FeNiAs₄ (iron nickel arsenide) [R3̄m], ruthenium substitutional on iron (RuFe), substitution level 1/4 / PBEsol / density of states within about 0.4 eV of the Fermi level: 0.556 states/eV per atom